DFT results

With optB86b-vdW, we obtain for SnPbSeTe (C2) a mixing energy relative to Pb2SeTe and Sn2SeTe in the Pmm2 structure of 2.120 meV/atom.